Simulation summary

Within r2SCAN+rVV10, CuPt-ordered InAlP2 is found to have an atomic volume of 22.9 Å³ per atom.